First-principles data

Electron carriers in AlSiSe [No. 166] was studied in HSE06 + spin-orbit coupling, where its 600 K Seebeck coefficient when doped to 1e+18 carriers per cubic centimeter equals -624 uV/K, its 600 K Seebeck coefficient when doped to 1e+19 carriers per cubic centimeter equals -426 uV/K, its 600 K Seebeck coefficient when doped to 1e+20 carriers per cubic centimeter equals -233 uV/K and its 600 K Seebeck coefficient when doped to 1e+21 carriers per cubic centimeter equals -74 uV/K.
LaSnSbO6 [No. 149] was studied in r²SCAN, where its highest longitudinal-optic (LO) polar mode frequency equals 682 1/cm.
MgScMoO4 [No. 74] was studied in r²SCAN+U, where its Mg-projected mean phonon frequency equals 329 1/cm, its Sc-projected mean phonon frequency equals 287 1/cm, its Mo-projected mean phonon frequency equals 220 1/cm and its O-projected mean phonon frequency equals 446 1/cm.
Within r²SCAN+rVV10, K2Te3 (dipotassium tritelluride) [No. 62] is found to have a mean onsite force constant of the potassium atoms of 27 N/m and a mean onsite force constant of the tellurium atoms of 62 N/m.
Within r²SCAN+U, h-MnScO3 is found to have a Mn RMS displacement per axis at 0 K of 0.039 Å, a Sc RMS displacement per axis at 0 K of 0.041 Å and an O RMS displacement per axis at 0 K of 0.053 Å.
Zn4(P2S6)3 [No. 12] was studied in r²SCAN+rVV10, where its Zn-projected mean phonon frequency equals 144 1/cm, its P-projected mean phonon frequency equals 406 1/cm and its S-projected mean phonon frequency equals 254 1/cm.
Electrons in Ag2CdSnTe2Se2 [Fmm2] was studied in HSE06 + spin-orbit coupling, where its maximum S²σ/τ at 300 K equals 1.8 ×10¹⁰ W/(m K² s), its maximum S²σ/τ at 600 K equals 6.6 ×10¹⁰ W/(m K² s) and its maximum S²σ/τ at 900 K equals 14 ×10¹⁰ W/(m K² s).
Na14Cd2O9 [P-3] (at 300 K) was studied in r²SCAN, where its phonon thermal conductivity along the a axis equals 2.5 W/m·K, its lattice thermal conductivity κl in the b direction equals 2.5 W/m·K and its κ_lat (c axis) equals 2.3 W/m·K.
Ag3NbTe2Se2 [No. 35] was studied in r²SCAN and r²SCAN+rVV10 (remark: signs depend on the cell's orientation), where its r51^ion equals -0.13 pm/V, its r33^ion equals 0.46 pm/V, its r13^ion equals -0.90 pm/V, its r23^ion equals 0.06 pm/V and its r42^ion equals 0.30 pm/V.
CdVO3Cl [No. 62] was studied in r²SCAN, where its computed band gap Eg equals 2.95 eV.
Within r²SCAN, ordered In0.125Ga0.875N [No. 8] is found to have a mean coefficient of linear thermal expansion at 200 K of 2.6 ×10⁻⁶ K⁻¹, a mean coefficient of linear thermal expansion at 300 K of 4.0 ×10⁻⁶ K⁻¹, a mean coefficient of linear thermal expansion at 400 K of 4.8 ×10⁻⁶ K⁻¹, a mean coefficient of linear thermal expansion at 500 K of 5.3 ×10⁻⁶ K⁻¹, a mean coefficient of linear thermal expansion at 700 K of 5.8 ×10⁻⁶ K⁻¹ and a mean coefficient of linear thermal expansion at 1000 K of 6.1 ×10⁻⁶ K⁻¹.
Ba3Hf2MoO9 [No. 12] was studied in r²SCAN+U, where its u_rms(Mo) along a at 298 K equals 0.050 Å, its rms vibrational amplitude of Mo in the b direction at 298 K equals 0.051 Å, its root mean square atomic displacement (Mo, ∥ c, 298 K) equals 0.051 Å, its u_rms(O) along a at 298 K equals 0.086 Å, its rms vibrational amplitude of O in the b direction at 298 K equals 0.087 Å and its root mean square atomic displacement (O, ∥ c, 298 K) equals 0.086 Å.
TaMoO4 [No. 65] was studied in r²SCAN+U, where its magnetization M equals 0.00 μ_B/atom.
Within r²SCAN, Cs2Sr2(CO3)3 [I213] is found to have a ΔE_hull of 2 meV atom⁻¹, an E_coh of 5.58 eV/atom and a ρ of 4.05 g/cc.
Within r²SCAN, monoclinic dibarium titanate (remark: without LO-TO splitting) is found to have a highest optical phonon frequency at Γ of 772 1/cm.
Within r²SCAN, HfTi2N4 [No. 63] (remark: has imaginary modes; without LO-TO splitting) is found to have a highest optical phonon frequency at Γ of 731 1/cm.
Within r²SCAN, Ba2NiN2 [No. 139] is found to have a Ba RMS displacement per axis at 298 K of 0.097 Å, a Ni RMS displacement per axis at 298 K of 0.092 Å and a N RMS displacement per axis at 298 K of 0.113 Å.
Holes in T2-MgAl2C2 was studied in HSE06 + spin-orbit coupling, where its maximum S²σ/τ at 300 K equals 21 ×10¹⁰ W/(m K² s), its maximum S²σ/τ at 600 K equals 41 ×10¹⁰ W/(m K² s) and its maximum S²σ/τ at 900 K equals 60 ×10¹⁰ W/(m K² s).
YCrO3 (yttrium orthochromite) [No. 62] was studied in r²SCAN+U and HSE06, where its highest longitudinal-optic (LO) polar mode frequency equals 730 1/cm.
Ba2Sn3S8 [No. 12] was studied in r²SCAN+rVV10, where its Ba-projected mean phonon frequency equals 87 1/cm, its Sn-projected mean phonon frequency equals 134 1/cm and its S-projected mean phonon frequency equals 225 1/cm.
Within r²SCAN, Sc3GaO6 [No. 148] is found to have a highest longitudinal-optic (LO) polar mode frequency of 726 1/cm.
Within r²SCAN + spin-orbit coupling, holes in Ca3Te2Se [No. 71] is found to have a 900 K Seebeck coefficient when doped to 1e+18 carriers per cubic centimeter of 584 uV/K, a 900 K Seebeck coefficient when doped to 1e+19 carriers per cubic centimeter of 388 uV/K, a 900 K Seebeck coefficient when doped to 1e+20 carriers per cubic centimeter of 209 uV/K and a 900 K Seebeck coefficient when doped to 1e+21 carriers per cubic centimeter of 79 uV/K.
Ba2YInS5 [No. 36] was studied in r²SCAN+rVV10, where its u_rms(In) along a at 298 K equals 0.095 Å, its rms vibrational amplitude of In in the b direction at 298 K equals 0.129 Å, its root mean square atomic displacement (In, ∥ c, 298 K) equals 0.109 Å, its u_rms(S) along a at 298 K equals 0.097 Å, its rms vibrational amplitude of S in the b direction at 298 K equals 0.105 Å and its root mean square atomic displacement (S, ∥ c, 298 K) equals 0.104 Å.
Within r²SCAN + spin-orbit coupling, CoAs2 [P21/c] (remark: The undoped crystal's own electrons and holes change the coefficient by 10 μV/K or more up to 10¹⁸ per cm³ at 300 K, up to 10²⁰ at 600 K and up to 10²⁰ at 900 K, and the second set's often at heavier doping and lower temperature too. Those values, of which some even have their sign reversed, hang on the gap, and on giving electrons and holes the same relaxation time. r2SCAN usually makes a gap too narrow. HSE06 gives these bands a gap of 0.28 eV) is found to have an intrinsic Seebeck coefficient at 300 K of 81 uV/K, an intrinsic Seebeck coefficient at 600 K of -1 uV/K and an intrinsic Seebeck coefficient at 900 K of -34 uV/K.